We ran r²SCAN on interstitial O in monoclinic ZrO2 [P21/c] (net spin 0 μB at charge 0 and 1 μB at charge -1) (remark: a lower electronic state was found; one charge is never the lowest (negative U); one vibration describes it poorly; from an extrapolated curve; such values missed their lab check) and found that its Huang–Rhys factor on the q = -1 potential energy surface, starting from the q = 0 structure is 110.